Within PET-OMat-S (machine-learned potential), Pt3Cu3Ga2 (Pmmm) is found to have a K0 of 171 GPa.
A15 AuV3 was studied in PBEsol+DMFT, where its maximum long-time d-shell magnetic moment in the paramagnetic phase equals 0.539 μB, its largest unscreened (instantaneous) d-shell local moment equals 1.996 μB and its quasiparticle mass enhancement factor m*/mb equals 1.527.